rev-vdW-DF2 run on pristine (111) facet of Al, ordered monolayer of the alcohol C12H26O (R-OH → RO* + ½ H2, R = dodecyl), areal density 4.84 nm⁻², 1-molecule supercell (remark: this kind of calculation missed its lab check; such changes were mostly too negative; a thicker slab binds a little more weakly) finished: change in work function on coating = -2.23 eV
RPBE on rescaled PBEsol geometries run on Pt in Fm-3m, unsupported (111) film with a thickness of 1.13 nm, made, 5 atomic planes, ordered array of 7.5 F adatoms per nm² on the upper surface, at 300 K, current flow in the [1-21] direction (remark: not checked against measurements) finished: ballistic conductance per width = 22.1 G₀/nm, ballistic conductance per cross-sectional area = 1.48 ×10¹⁵ S/m², ratio to the bulk's ballistic conductance per area = 0.726, ratio to the bulk's conductivity (at the same constant relaxation time) = 0.493, ratio to the clean film's ballistic conductance (along the same crystal direction) = 0.836
RPBE on PBEsol geometries run on Nb in Im-3m, Sc solute substituting for Nb at the 71° mixed dislocation with Burgers vector 1/2⟨111⟩, b = 1/2⟨111⟩, ξ ∥ ⟨111⟩, (110) glide plane, defect repeated periodically every 8.5 Å along the line (remark: the same calculation in r2SCAN missed its lab check in other metals) finished: binding energy to the dislocation (positive if they attract) = 0.51 eV
r2SCAN run on Zn-site-doped ZnSe (F-43m) with 6.9×10²⁰ Li atoms per cm³ (3.12% of that sublattice), periodically repeated neutral dopants, lattice constants fixed at the undoped r2SCAN values, no SOC (remark: the same calculation in HSE06 missed its lab check) finished: rise of the absorption edge (undoped host with as many holes in rigid bands) = 0.272 eV, optical effective mass (undoped host with as many holes in rigid bands) = 0.695 m_e, unscreened plasma energy (undoped host with as many holes in rigid bands) = 1.17 eV